Simulation summary

## CdZn<sub>4</sub>S<sub>2</sub>Te<sub>3</sub> (R3m), (11-20) surface plane, 4.2 Å thick layer
HISS+SOC results
remark: doubtful: it includes the strain energy of another functional's geometry
γ<sub>surf</sub>: 0.23 J m⁻²

## marcasite FeS2 (Pnnm), (100) surface, 4.4 Å film
r2SCAN results
γ<sub>surf</sub>: 2.06 J m⁻²

## Pb<sub>3</sub>CdSeTe<sub>3</sub> (Amm2), (010) surface plane, 22.0 Å thick layer
r²SCAN+rVV10 results
remark: doubtful: the cell's symmetry or starting geometry may have kept it from a lower structure
γ<sub>surf</sub>: 0.56 J m⁻²

## Fe<sub>2</sub>NiAs (I-4), (100) surface plane, 9.1 Å thick layer
PBEsol results
γ<sub>surf</sub>: 1.76 J m⁻²

## Na<sub>2</sub>SrO<sub>2</sub> (P-3m1), (11-20) surface plane, 11.2 Å thick layer
TM results
remark: doubtful: it includes the strain energy of another functional's geometry
γ<sub>surf</sub>: 1.00 J m⁻²

## In<sub>3</sub>AsSSe<sub>2</sub> (Pmn2<sub>1</sub>), (100) surface plane, 6.2 Å thick layer
HISS results
remark: doubtful: it includes the strain energy of another functional's geometry
γ<sub>surf</sub>: 0.47 J m⁻²

## Au<sub>4</sub>Al<sub>3</sub> (I4/mmm), (110) surface plane, 4.9 Å thick layer
EAM (force field) results
γ<sub>surf</sub>: 0.89 J m⁻²

## Ni<sub>2</sub>GeSi (Pmc2<sub>1</sub>), (010) surface plane, 5.6 Å thick layer
PBEsol results
γ<sub>surf</sub>: 2.21 J m⁻²

## RhAg<sub>8</sub> (I4/mmm), (001) surface plane, 6.1 Å thick layer
r2SCAN results
γ<sub>surf</sub>: 1.15 J m⁻²

## Ta<sub>2</sub>WMo<sub>3</sub>N<sub>4</sub> (P4mm), (110) surface plane, 4.2 Å thick layer
PBEsol results
γ<sub>surf</sub>: 2.16 J m⁻²

## WRh<sub>8</sub> (I4/mmm), (110) surface plane, 11.4 Å thick layer
r²SCAN+D3(BJ) results
γ<sub>surf</sub>: 3.00 J m⁻²

## Cu<sub>2</sub>ZnBr<sub>4</sub> (I-42m), (101) surface plane, 14.9 Å thick layer
MACE-MPA-0 (machine-learned potential) results
γ<sub>surf</sub>: 0.04 J m⁻²

## Ga<sub>3</sub>Al<sub>2</sub>NP<sub>4</sub> (Cm), (010) surface plane, 5.6 Å thick layer
HSE06 results
γ<sub>surf</sub>: 0.92 J m⁻²

## zinc oxide (I4/m), (100) surface plane, 8.2 Å thick layer
WC results
remark: doubtful: it includes the strain energy of another functional's geometry
γ<sub>surf</sub>: 0.85 J m⁻²

## ZrZn3 (P63/mmc), (0001) surface, 10.8 Å film
WC results
remark: doubtful: it includes the strain energy of another functional's geometry
γ<sub>surf</sub>: 1.62 J m⁻²

## V4AuC2S (P-6m2), (11-20) surface, 4.5 Å film
PBEsol results
γ<sub>surf</sub>: 2.41 J m⁻²

## TaV<sub>2</sub> (P6<sub>3</sub>/mmc), (10-10) surface plane, 4.4 Å thick layer
r2SCAN results
γ<sub>surf</sub>: 3.03 J m⁻²

## Rh<sub>2</sub>Ni<sub>3</sub> (R-3m), (10-11) surface plane, 8.9 Å thick layer
PBEsol results
γ<sub>surf</sub>: 2.55 J m⁻²

## SrAuAs (I41md), (110) surface, 12.4 Å film
r2SCAN results
γ<sub>surf</sub>: 0.60 J m⁻²

## Au<sub>3</sub>Cu<sub>2</sub> (Immm), (001) surface plane, 7.5 Å thick layer
PBEsol results
γ<sub>surf</sub>: 1.29 J m⁻²
experiment: Cu0.4Au0.6 (alloy): mean surface energy 0.91 J/m² (1123 K)

## PtIn5 (P21/m), (100) surface, 4.2 Å film
PBEsol results
γ<sub>surf</sub>: 0.71 J m⁻²

## Pd6Cu5Ge (Cmmm), (010) surface, 18.9 Å film
PET-OMAD-S (machine-learned potential) results
γ<sub>surf</sub>: 1.61 J m⁻²

## Cd<sub>5</sub>S<sub>3</sub>Se<sub>2</sub> (Immm), (100) surface plane, 3.9 Å thick layer
r2SCAN results
γ<sub>surf</sub>: 0.43 J m⁻²

## NaLi<sub>2</sub>AgI<sub>4</sub> (I-42m), (100) surface plane, 13.2 Å thick layer
LDA results
remark: doubtful: it includes the strain energy of another functional's geometry
γ<sub>surf</sub>: 0.41 J m⁻²